Computed values

DFT (r2SCAN) gives TmFe2B2 in I4/mmm, #139 a Tm 5d PDOS at EF (states/eV/Tm atom) of 0.28, a Fe 3d PDOS at EF (states/eV/Fe atom) of 0.36 and a B 2p PDOS at EF (states/eV/B atom) of 0.20. DFT (r2SCAN) predicts that Ca2Ir2Ge2C in C2/m has a Ca 3d PDOS at EF (states/eV/Ca atom) of 0.35, an Ir 5d PDOS at EF (states/eV/Ir atom) of 0.48, a Ge 4s PDOS at EF (states/eV/Ge atom) of 0.029, a Ge 4p PDOS at EF (states/eV/Ge atom) of 0.36 and a C 2p PDOS at EF (states/eV/C atom) of 0.25. DFT (r2SCAN) gives L21 SmCu2In a Sm 5d PDOS at EF (states/eV/Sm atom) of 0.61, a Cu 3d PDOS at EF (states/eV/Cu atom) of 0.087, an In 5s PDOS at EF (states/eV/In atom) of 0.013 and an In 5p PDOS at EF (states/eV/In atom) of 0.35. DFT (r2SCAN) predicts that Sc2Rh5Ge in Pbam, #55 has a Sc 3d PDOS at EF (states/eV/Sc atom) of 0.21, a Rh 4d PDOS at EF (states/eV/Rh atom) of 0.66, a Ge 4s PDOS at EF (states/eV/Ge atom) of 0.018 and a Ge 4p PDOS at EF (states/eV/Ge atom) of 0.26. DFT (r2SCAN) gives TbIr4B4 in P42/n, #86 a Tb 5d PDOS at EF (states/eV/Tb atom) of 0.26, an Ir 5d PDOS at EF (states/eV/Ir atom) of 0.34 and a B 2p PDOS at EF (states/eV/B atom) of 0.090. DFT (r2SCAN) predicts that YCu8Ga4 in I4/mmm, #139 has an Y 4d PDOS at EF (states/eV/Y atom) of 0.88, a Cu 3d PDOS at EF (states/eV/Cu atom) of 0.096, a Ga 4s PDOS at EF (states/eV/Ga atom) of 0.054 and a Ga 4p PDOS at EF (states/eV/Ga atom) of 0.28. r2SCAN+rVV10 predicts that Cu2ZnGeTe4 in I-42m, #121 has a Cu 3d PDOS at EF (states/eV/Cu atom) of 0.033, a Zn 3d PDOS at EF (states/eV/Zn atom) of 0.001, a Ge 4s PDOS at EF (states/eV/Ge atom) of 0.013, a Ge 4p PDOS at EF (states/eV/Ge atom) of 0.002, a Te 5s PDOS at EF (states/eV/Te atom) of 0.001 and a Te 5p PDOS at EF (states/eV/Te atom) of 0.046. DFT (r2SCAN) gives Rh4In3Sn in I4/mmm, #139 a Rh 4d PDOS at EF (states/eV/Rh atom) of 0.40, an In 5s PDOS at EF (states/eV/In atom) of 0.033, an In 5p PDOS at EF (states/eV/In atom) of 0.16, a Sn 5s PDOS at EF (states/eV/Sn atom) of 0.053 and a Sn 5p PDOS at EF (states/eV/Sn atom) of 0.20. DFT (r2SCAN) predicts that SrMgCuSn2 in I-4m2, #119 has a Sr 4d PDOS at EF (states/eV/Sr atom) of 0.18, a Cu 3d PDOS at EF (states/eV/Cu atom) of 0.087, a Sn 5s PDOS at EF (states/eV/Sn atom) of 0.021 and a Sn 5p PDOS at EF (states/eV/Sn atom) of 0.35. DFT (r2SCAN) predicts that Sc6IrTe2 in P-62m has a Sc 3d PDOS at EF (states/eV/Sc atom) of 1.13, an Ir 5d PDOS at EF (states/eV/Ir atom) of 0.42, a Te 5s PDOS at EF (states/eV/Te atom) of 0.006 and a Te 5p PDOS at EF (states/eV/Te atom) of 0.057. DFT (r2SCAN) gives Ni2Pt in Cmcm, #63 a Ni 3d PDOS at EF (states/eV/Ni atom) of 1.29 and a Pt 5d PDOS at EF (states/eV/Pt atom) of 0.49. DFT (r2SCAN) predicts that La2IrGe3 in P6/mmm has a La 5d PDOS at EF (states/eV/La atom) of 0.54, a La 4f PDOS at EF (states/eV/La atom) of 0.082, an Ir 5d PDOS at EF (states/eV/Ir atom) of 0.46, a Ge 4s PDOS at EF (states/eV/Ge atom) of 0.008 and a Ge 4p PDOS at EF (states/eV/Ge atom) of 0.26. DFT (r2SCAN) predicts that Pd3Se2 in Cmcm has a Pd 4d PDOS at EF (states/eV/Pd atom) of 0.46 and a Se 4p PDOS at EF (states/eV/Se atom) of 0.55. DFT (r2SCAN) predicts that MgIrPd2B in P4/mmm, #123 has an Ir 5d PDOS at EF (states/eV/Ir atom) of 0.14, a Pd 4d PDOS at EF (states/eV/Pd atom) of 0.097 and a B 2p PDOS at EF (states/eV/B atom) of 0.042. DFT (r2SCAN) gives Ca8B3N8 in C2/m, #12 a Ca 3d PDOS at EF (states/eV/Ca atom) of 0.069, a B 2p PDOS at EF (states/eV/B atom) of 0.037 and a N 2p PDOS at EF (states/eV/N atom) of 0.035. DFT (r2SCAN) gives Ca6Cu2Si7 in C2/m a Ca 3d PDOS at EF (states/eV/Ca atom) of 0.23, a Cu 3d PDOS at EF (states/eV/Cu atom) of 0.15 and a Si 3p PDOS at EF (states/eV/Si atom) of 0.32.